- Ca4Nb2O9 (P63/m): HSE06 calculated minimum direct band gap 5.764 eV
- Pb2Sn2HgS5 (Cm, No. 8), +0.75% biaxial strain in the (010) plane: PBEsol volume 24.8 A^3/atom
- As2ZrO5 (Cmc21): optB86b-vdW calculated band gap Eg 2.52 eV
- Mg2ZnCdPt2O8 (Imm2, No. 44), +1% uniaxial strain along [010]: PBEsol (remark: doubtful) orientationally averaged electronic relative permittivity εr,∞ 5.410, long-wavelength index of refraction (isotropic average) 2.326
- Au2AgSn3In2 (C222, No. 21), on the lattice of Au2Ni3AgIn2: PBEsol average nearest-neighbor distance ⟨dNN⟩ 2.727 Å, mean distance between the tin site and the 12 closest atoms 2.779 Å
- AgCu2SbTe4 (I-42m, No. 121): PBEsol+D3(BJ) average DOS within approximately ±0.2 eV of the Fermi level 0.282 states/eV per atom
- NiAgIn4 (P4/mmm, No. 123), at 1.5 GPa: PET-OMat-S (machine-learned potential) volume 21.9 A^3/atom
- AuI (P-3m1, No. 164): vdW-DF3-opt1 softest optical mode frequency at q = 0 (negative if unstable) -48.77 cm-1
- α-Bi2SeO5 (Aem2), +1.6% biaxial strain in the (100) plane: HSE06+D3(BJ) calculated minimum direct band gap 4.158 eV
- TaNiGa (I4mm, No. 107): PBEsol+DMFT calculated band gap Eg 0.00 eV
- TiO2 (Pna21, No. 33): rigid-ion Morse (force field) softest optical mode frequency at q = 0 (negative if unstable) 40.27 cm-1
- CsLaTe2 (R3m, No. 160): r2SCAN low-frequency dielectric constant 11.7